ordered Mg₀.₇₅Hg₀.₂₅Te (P-43m, #215), +3% uniaxial strain along [001] by AM05 -> strain energy E_s 2.061 meV per atom, σ (uniaxial, tension positive) 0.689 GPa
ordered ZnSnAs₁.₅Sb₀.₅ (C2, #5), -2.4% biaxial strain in the (001) plane, other dimensions held by PET-MAD-S 1.6 (machine-learned potential) -> strain energy E_s 13.14 meV per atom, average in-plane normal stress (+ tensile, − compressive) -3.454 GPa
α-AgGaO2 (R-3m), +6.75% shear strain between [1-100] and [11-20] by rMS-RPBEl -> strain energy E_s 11.47 meV per atom, stress in shear 4.691 GPa
ilmenite cadmium metastannate, +1.2% biaxial strain in the (10-10) plane by PET-MAD-S 1.6 (machine-learned potential) -> strain energy E_s 2.460 meV per atom, average in-plane normal stress (+ tensile, − compressive) 2.500 GPa
ZnGaAsS (R3m, #160), +0.75% biaxial strain in the (0001) plane by r2SCAN -> strain energy E_s 1.095 meV per atom, average in-plane normal stress (+ tensile, − compressive) 1.226 GPa
TiSiC2 (R3m), +2% biaxial strain in the (0001) plane by r2SCAN+D3(BJ) -> strain energy E_s 11.83 meV per atom, average in-plane normal stress (+ tensile, − compressive) 7.922 GPa
baddeleyite titanium dioxide, +3% shear strain between [100] and [010] by PET-OMat-S (machine-learned potential) -> strain energy E_s 2.750 meV per atom, stress in shear 2.963 GPa
SrSnO3 (Imma), +4.5% shear strain between [001] and [100] by PET-OMAD-S+D3(BJ) (machine-learned potential) -> strain energy E_s 4.582 meV per atom, stress in shear 2.479 GPa
alpha-Zr₂N₂S, -2.4% uniaxial strain along [0001] by PBEsol -> strain energy E_s 5.579 meV per atom, σ (uniaxial, tension positive) -5.155 GPa
Rb₂SrCd₂S₄ (C2/m, #12), -1% biaxial strain in the (001) plane by PET-OMAD-S (machine-learned potential) -> strain energy E_s 1.128 meV per atom, average in-plane normal stress (+ tensile, − compressive) -0.657 GPa
In₂Ga₄NP₄As (P1, #1), +1% biaxial strain in the (100) plane by PET-OMAD-S+D3(BJ) (machine-learned potential) -> strain energy E_s 1.736 meV per atom, average in-plane normal stress (+ tensile, − compressive) 1.385 GPa
ordered Hg₀.₂₅Mg₀.₇₅Se₀.₇₅Te₀.₂₅ (P3m1, #156), +1.2% biaxial strain in the (11-20) plane by PET-OMat-S+D3(BJ) (machine-learned potential) -> strain energy E_s 1.462 meV per atom, average in-plane normal stress (+ tensile, − compressive) 0.694 GPa
α-germanium selenide, -1% uniaxial strain along [010] by LDA -> strain energy E_s 0.443 meV per atom, σ (uniaxial, tension positive) -0.653 GPa
Sr2Mn2OTe2F2 (I4/mmm), -1% uniaxial strain along [110] by CHGNet 0.3.0 (machine-learned potential) -> strain energy E_s 0.357 meV per atom, σ (uniaxial, tension positive) -0.512 GPa
RuGa₂ (Fddd, #70), +2.25% biaxial strain in the (001) plane, other dimensions held by r2SCAN -> strain energy E_s 14.99 meV per atom, average in-plane normal stress (+ tensile, − compressive) 7.485 GPa
Pb4SeTe3 (P4/mmm), +1.5% biaxial strain in the (110) plane by r2SCAN -> strain energy E_s 5.416 meV per atom, average in-plane normal stress (+ tensile, − compressive) 1.648 GPa